the aqueous cleavage of the Sn-O bond of Sn(CH3)2(OH)-OSn(OH)2CH3 (a cluster model of a tin-oxo resist) by F⁻ (plus 3 explicit H2O, etchant conc. 1 M, route beginning with attachment of the incoming group to the metal) was studied in ωB97M-V/SMD//B3LYP-D4 (remark: this method missed its lab check; the change with temperature is unreliable; rough, as its top isn't a saddle; the metal has fewer neighbors than in many solids, so may react far more easily than its film; the metal may hold too few waters; ωB97M-V's barriers on metals are below measured ones; forms with a further bridge, which can be much lower, were left out), where its Gibbs free energy barrier at 80 °C (largest rise from the reactants or any preceding minimum) equals 28.0 kJ mol⁻¹ and its log10 of the Eyring rate constant per bond (s⁻¹) at 80 °C and 1 M etchant equals 8.7.

the bond-cleaving attack of water, assisted by NH₃, on the Si–O bond of the SiON cluster model Si(NH₂)₂(OH)-OSiH₃ in the aqueous phase (associative pathway, 3 additional explicit waters, etchant concentration 1 mol/L) was studied in ωB97M-V/SMD//B3LYP-D4 (remark: this method missed its lab check; the change with temperature is unreliable; probably overstates the barrier, as another protonated group would leave first), where its Gibbs free energy barrier at 80 °C (largest rise from the reactants or any preceding minimum) equals 75.5 kJ mol⁻¹ and its log10 of the Eyring rate constant per bond (s⁻¹) at 80 °C and 1 M etchant equals 1.7.

Within ωB97M-V/SMD//B3LYP-D4, Si-Ge bond oxidation in an aqueous medium with H₂SO₅ as the oxidizing agent (SiGe represented by a Si(GeH₃)₂(OH)-GeH₃ cluster) (+3 explicit H2O, [preassociated etchant] = 1 M, stepwise oxidation) (remark: this method missed its lab check; the change with temperature is unreliable; ωB97M-V's barriers for Ge and SiGe are far above those from measured etch rates) is found to have a Gibbs free energy barrier at 80 °C (largest rise from the reactants or any preceding minimum) of 92.7 kJ mol⁻¹, a common logarithm of the transition-state theory (TST) rate per bond per second with 1 molar pre-associated etchant at 80 °C of -0.9, a Gibbs free energy barrier at 130 °C (largest rise from the reactants or any preceding minimum) of 102.0 kJ mol⁻¹ and a common logarithm of the transition-state theory (TST) rate per bond per second with 1 molar pre-associated etchant at 130 °C of -0.3.

Within ωB97M-V/SMD//B3LYP-D4, the aqueous cleavage of the Si-O bond of Si(CH2OH)(OH)2-OSiH3 (a cluster model of a low-k film or a silane's monolayer) by HF with H3O⁺ (3 further explicit waters, etchant at 1 mol/L, its parts already together, associative path) (remark: this method missed its lab check; the change with temperature is unreliable) is found to have a Gibbs free energy barrier at 80 °C (largest rise from the reactants or any preceding minimum) of 59.0 kJ mol⁻¹ and a common logarithm of the transition-state theory (TST) rate per bond per second with 1 molar pre-associated etchant at 80 °C of 4.1.

H₃PO₄ attack on an YF₂(H₂O)-OY(OH)₂(H₂O) cluster representing Y₂O₃ with Y–O bond rupture in aqueous medium (plus 3 explicit H2O, etchant conc. 1 M, route beginning with attachment of the incoming group to the metal) was studied in ωB97M-V/SMD//B3LYP-D4 (remark: this method missed its lab check; the change with temperature is unreliable; rough, as its top isn't a saddle; the metal has fewer neighbors than in many solids, so may react far more easily than its film; the metal may hold too few waters; ωB97M-V's barriers on metals are below measured ones; forms with a further bridge, which can be much lower, were left out), where its Gibbs free energy barrier at 80 °C (largest rise from the reactants or any preceding minimum) equals 44.8 kJ mol⁻¹, its log10 of the Eyring rate constant per bond (s⁻¹) at 80 °C and 1 M etchant equals 6.2, its Gibbs free energy barrier at 160 °C (largest rise from the reactants or any preceding minimum) equals 49.1 kJ mol⁻¹ and its log10 of the Eyring rate constant per bond (s⁻¹) at 160 °C and 1 M etchant equals 7.0.

Within ωB97M-V/SMD//B3LYP-D4, OH⁻-mediated Zr–O bond scission in the ZrO₂ model cluster Zr(OH)₃-OZr(OH)₃ in water (extra explicit H2O: 4, etchant: 1 mol/L, reaction type: hydrolysis) (remark: this method missed its lab check; the change with temperature is unreliable; the metal has fewer neighbors than in many solids, so may react far more easily than its film; the metal may hold too few waters; ωB97M-V's barriers on metals are below measured ones; forms with a further bridge, which can be much lower, were left out) is found to have a Gibbs free energy barrier at 80 °C (largest rise from the reactants or any preceding minimum) of 46.1 kJ mol⁻¹ and a log10 of the Eyring rate constant per bond (s⁻¹) at 80 °C and 1 M etchant of 6.1.

Si–O bond breaking by H2O in the presence of assisting H₃PO₄ in aqueous solution for Si(CH₂CH₂CF₃)(OH)₂–OSiH₃, a cluster model of a low-k film or silane monolayer (associative pathway, 3 additional explicit waters, etchant concentration 1 mol/L) was studied in ωB97M-V/SMD//B3LYP-D4 (remark: this method missed its lab check; the change with temperature is unreliable), where its Gibbs free energy barrier at 80 °C (largest rise from the reactants or any preceding minimum) equals 113.2 kJ mol⁻¹, its log10 of the Eyring rate constant per bond (s⁻¹) at 80 °C and 1 M etchant equals -3.9, its Gibbs free energy barrier at 160 °C (largest rise from the reactants or any preceding minimum) equals 134.0 kJ mol⁻¹ and its log10 of the Eyring rate constant per bond (s⁻¹) at 160 °C and 1 M etchant equals -3.2.

HCl attack on a GaCl₂(H₂O)-NH₂ cluster representing GaN with Ga–N bond rupture in aqueous medium (via initial addition of the incoming ligand to the metal, 1 M etchant as a preformed complex, 3 added explicit waters) was studied in ωB97M-V/SMD//B3LYP-D4 (remark: this method missed its lab check; the change with temperature is unreliable; the metal has fewer neighbors than in many solids, so may react far more easily than its film; the metal may hold too few waters; ωB97M-V's barriers on metals are below measured ones), where its Gibbs free energy barrier at 80 °C (largest rise from the reactants or any preceding minimum) equals 41.4 kJ mol⁻¹ and its common logarithm of the transition-state theory (TST) rate per bond per second with 1 molar pre-associated etchant at 80 °C equals 6.7.

the aqueous cleavage of the Si-N bond of Si(OH)3-N(CH3)SiH3 (a cluster model of SiCN) by F⁻ (3 further explicit waters, etchant at 1 mol/L, associative path) was studied in ωB97M-V/SMD//B3LYP-D4 (remark: this method missed its lab check; the change with temperature is unreliable; ωB97M-V's Si-N barriers are far below those from measured etch rates), where its Gibbs free energy barrier at 80 °C (largest rise from the reactants or any preceding minimum) equals 74.7 kJ mol⁻¹ and its log10 of the Eyring rate constant per bond (s⁻¹) at 80 °C and 1 M etchant equals 1.8.

Si–Br bond scission by HF₂⁻(aq) in the Si(SiH₃)₃–Br cluster representing a halogen-etched Si surface (associative pathway, 2 additional explicit waters, etchant concentration 1 mol/L) was studied in ωB97M-V/SMD//B3LYP-D4 (remark: this method missed its lab check; the change with temperature is unreliable; rough, as its top isn't a saddle), where its Gibbs free energy barrier at 80 °C (largest rise from the reactants or any preceding minimum) equals 38.0 kJ mol⁻¹ and its log10 of the Eyring rate constant per bond (s⁻¹) at 80 °C and 1 M etchant equals 7.3.

Within ωB97M-V/SMD//B3LYP-D4, the aqueous cleavage of the Si-C bond of Si(OH)2F-CH2SiH3 (a cluster model of SiC or SiCO) by water (helped by NH3) (associative pathway, 3 additional explicit waters, etchant concentration 1 mol/L) (remark: this method missed its lab check; the change with temperature is unreliable) is found to have a Gibbs free energy barrier at 80 °C (largest rise from the reactants or any preceding minimum) of 138.9 kJ mol⁻¹ and a log10 of the Eyring rate constant per bond (s⁻¹) at 80 °C and 1 M etchant of -7.7.

Within ωB97M-V/SMD//B3LYP-D4, Si-Cl acid hydrolysis of Si(SiH₃)₃-Cl with H₃O⁺ (halogen-etched Si cluster model, aqueous) (microsolvated by 6 additional H2O, c(etchant) = 1 mol/L, direct path without an adduct) (remark: this method missed its lab check; the change with temperature is unreliable; probably too high, as the hydronium must stay beside the bond) is found to have a Gibbs free energy barrier at 80 °C (largest rise from the reactants or any preceding minimum) of 58.0 kJ mol⁻¹, a log10 of the Eyring rate constant per bond (s⁻¹) at 80 °C and 1 M etchant of 4.3, a Gibbs free energy barrier at 160 °C (largest rise from the reactants or any preceding minimum) of 73.4 kJ mol⁻¹ and a log10 of the Eyring rate constant per bond (s⁻¹) at 160 °C and 1 M etchant of 4.1.

Within ωB97M-V/SMD//B3LYP-D4, the Hf–O cleavage reaction HfF₃–OSi(OH)₃ + H₂O₂ in water (hafnium silicate cluster model, O–O bond unbroken) (plus 3 explicit H2O, etchant conc. 1 M, route beginning with attachment of the incoming group to the metal) (remark: this method missed its lab check; the change with temperature is unreliable; B3LYP-D4 and ωB97M-V disagree, so the saddle may be misplaced; the metal has fewer neighbors than in many solids, so may react far more easily than its film; the metal may hold too few waters; ωB97M-V's barriers on metals are below measured ones; forms with a further bridge, which can be much lower, were left out) is found to have a Gibbs free energy barrier at 80 °C (largest rise from the reactants or any preceding minimum) of 36.3 kJ mol⁻¹ and a log10 of the Eyring rate constant per bond (s⁻¹) at 80 °C and 1 M etchant of 7.5.

the reaction of OH⁻ with the SiGe oxide model cluster Ge(OH)₃-OSiH₃ in water that breaks the Ge–O bond (associative pathway, 4 additional explicit waters, etchant concentration 1 mol/L) was studied in ωB97M-V/SMD//B3LYP-D4 (remark: this method missed its lab check; the change with temperature is unreliable), where its Gibbs free energy barrier at 80 °C (largest rise from the reactants or any preceding minimum) equals 28.7 kJ mol⁻¹ and its log10 of the Eyring rate constant per bond (s⁻¹) at 80 °C and 1 M etchant equals 8.6.

the aqueous cleavage of the Zn-O bond of Zn(OH)(H2O)2-OZn(OH)(H2O)2 (a cluster model of an oxide of In, Ga, Zn or Sn, such as IGZO or ITO) by HO2⁻ (keeping its O-O bond) (plus 3 explicit H2O, etchant conc. 1 M, route beginning with attachment of the incoming group to the metal) was studied in ωB97M-V/SMD//B3LYP-D4 (remark: this method missed its lab check; the change with temperature is unreliable; the metal has fewer neighbors than in many solids, so may react far more easily than its film; the metal may hold too few waters; ωB97M-V's barriers on metals are below measured ones; forms with a further bridge, which can be much lower, were left out), where its Gibbs free energy barrier at 80 °C (largest rise from the reactants or any preceding minimum) equals 28.3 kJ mol⁻¹ and its log10 of the Eyring rate constant per bond (s⁻¹) at 80 °C and 1 M etchant equals 8.7.

Within ωB97M-V/SMD//B3LYP-D4, the oxidation of Si(GeH₃)₃-GeH₃ (cluster model of SiGe) at the Si-Ge bond by CH₃CO₃H in the presence of HF in water (3 additional explicit water molecules, 1 M preassociated etchant, single-step oxidation) (remark: this method missed its lab check; the change with temperature is unreliable; ωB97M-V's barriers for Ge and SiGe are far above those from measured etch rates) is found to have a Gibbs free energy barrier at 80 °C (largest rise from the reactants or any preceding minimum) of 135.8 kJ mol⁻¹ and a common logarithm of the transition-state theory (TST) rate per bond per second with 1 molar pre-associated etchant at 80 °C of -7.2.

the aqueous cleavage of the Ge-Ge bond of GeH2-Ge on an edge of a ten-atom cage cut from germanium and capped with H, as on a (100) face (a cluster model of germanium) by F⁻ (microsolvated by 3 additional H2O, c(etchant) = 1 mol/L, direct path without an adduct) was studied in ωB97M-V/SMD//B3LYP-D4 (remark: this method missed its lab check; the change with temperature is unreliable; ωB97M-V's barriers for Ge and SiGe are far above those from measured etch rates), where its Gibbs free energy barrier at 80 °C (largest rise from the reactants or any preceding minimum) equals 166.2 kJ mol⁻¹ and its log10 of the Eyring rate constant per bond (s⁻¹) at 80 °C and 1 M etchant equals -11.7.

Si(SiH₃)₂(OH)-H + OH⁻ + N(CH₃)₄⁺ (aq), Si-H bond cleavage (Si cluster) (microsolvated by 3 additional H2O, c(preassociated etchant) = 1 mol/L, associative path) was studied in ωB97M-V/SMD//B3LYP-D4 (remark: this method missed its lab check; the change with temperature is unreliable; rough, as its top isn't a saddle), where its Gibbs free energy barrier at 80 °C (largest rise from the reactants or any preceding minimum) equals 60.6 kJ mol⁻¹ and its common logarithm of the transition-state theory (TST) rate per bond per second with 1 molar pre-associated etchant at 80 °C equals 3.9.

Within ωB97M-V/SMD//B3LYP-D4, Si-Ge bond oxidation in an aqueous medium with H₂O₂ as the oxidizing agent (SiGe represented by a Si(OH)₃-Ge(SiH₃)₃ cluster) (reactants plus 3 explicit H2O, etchant conc. 1 M, multistep oxidative route) (remark: this method missed its lab check; the change with temperature is unreliable; ωB97M-V's barriers for Ge and SiGe are far above those from measured etch rates) is found to have a Gibbs free energy barrier at 80 °C (largest rise from the reactants or any preceding minimum) of 98.1 kJ mol⁻¹ and a log10 of the Eyring rate constant per bond (s⁻¹) at 80 °C and 1 M etchant of -1.6.

the aqueous cleavage of the Si-O bond of Si(CH3)2(OH)-OSi(OH)3 (a cluster model of a low-k organosilicate) by HF with HCl (3 further explicit waters, etchant at 1 mol/L, its parts already together, associative path) was studied in ωB97M-V/SMD//B3LYP-D4 (remark: this method missed its lab check; the change with temperature is unreliable), where its Gibbs free energy barrier at 80 °C (largest rise from the reactants or any preceding minimum) equals 64.3 kJ mol⁻¹ and its common logarithm of the transition-state theory (TST) rate per bond per second with 1 molar pre-associated etchant at 80 °C equals 3.4.

aqueous HF-assisted peracetic acid oxidation of the Ge-H bond of Ge(SiH₃)₃-H, a cluster model for SiGe (3 additional explicit water molecules, 1 M preassociated etchant, single-step oxidation) was studied in ωB97M-V/SMD//B3LYP-D4 (remark: this method missed its lab check; the change with temperature is unreliable; B3LYP-D4 and ωB97M-V disagree, so the saddle may be misplaced; probably too high, as this functional overestimates saddles with a long O-O bond; ωB97M-V's barriers for Ge and SiGe are far above those from measured etch rates), where its Gibbs free energy barrier at 80 °C (largest rise from the reactants or any preceding minimum) equals 137.0 kJ mol⁻¹ and its common logarithm of the transition-state theory (TST) rate per bond per second with 1 molar pre-associated etchant at 80 °C equals -7.4.

Within ωB97M-V/SMD//B3LYP-D4, the aqueous oxidation of the Si-C bond of Si(OH)2F-CH3 (a cluster model of a low-k organosilicate) by H2O2 (3 further explicit waters, etchant at 1 mol/L, multistep oxidation) (remark: this method missed its lab check; the change with temperature is unreliable; probably too high, as this functional overestimates saddles with a long O-O bond) is found to have a Gibbs free energy barrier at 80 °C (largest rise from the reactants or any preceding minimum) of 169.4 kJ mol⁻¹ and a log10 of the Eyring rate constant per bond (s⁻¹) at 80 °C and 1 M etchant of -12.2.

Within ωB97M-V/SMD//B3LYP-D4, aqueous-phase scission of the titanium–oxygen bond in Ti(OH)₃-OTi(OH)₃ (a molecular model for TiO₂) by the F⁻ ion (no added explicit waters, c(etchant) = 1 mol dm⁻³, path starting with coordination of the new group to the metal) (remark: this method missed its lab check; the change with temperature is unreliable; the metal has fewer neighbors than in many solids, so may react far more easily than its film; the metal may hold too few waters; with so few waters the barrier may be far off; ωB97M-V's barriers on metals are below measured ones; forms with a further bridge, which can be much lower, were left out) is found to have a Gibbs free energy barrier at 80 °C (largest rise from the reactants or any preceding minimum) of 46.7 kJ mol⁻¹ and a log10 of the Eyring rate constant per bond (s⁻¹) at 80 °C and 1 M etchant of 6.0.

Within ωB97M-V/SMD//B3LYP-D4, the acid-hydrolytic rupture of the Si–N linkage of Si(NH₂)₃-NH₂ (a molecular model of silicon nitride) by H₃O⁺ in aqueous media (etchant 1 mol dm⁻³, 1 additional explicit solvent water, associative mechanism) (remark: this method missed its lab check; the change with temperature is unreliable; with so few waters the barrier may be far off; ωB97M-V's Si-N barriers are far below those from measured etch rates) is found to have a Gibbs free energy barrier at 80 °C (largest rise from the reactants or any preceding minimum) of 34.3 kJ mol⁻¹, a log10 of the Eyring rate constant per bond (s⁻¹) at 80 °C and 1 M etchant of 7.8, a Gibbs free energy barrier at 160 °C (largest rise from the reactants or any preceding minimum) of 37.3 kJ mol⁻¹ and a log10 of the Eyring rate constant per bond (s⁻¹) at 160 °C and 1 M etchant of 8.5.